[HSE06 hybrid DFT] Na2PbUTe4 (space group P2/m): theoretical band gap = 1.33 eV
[r2SCAN meta-GGA] CaRh3Si2 (space group P6/mmm): states at the Fermi level = 0.32 per eV per atom
[r2SCAN meta-GGA] NbNiPd (space group Cmcm): nearest neighbours (Nb–Ni) = 2.57 Å, nearest neighbours (Ni–Pd) = 2.69 Å
[r2SCAN meta-GGA] Sr2Au3Al (space group Pmm2): absorption of a small sphere in water (400 to 700 nm) = 30 μm²/μm³, absorption of a small sphere in water (700 to 1350 nm) = 8.9 μm²/μm³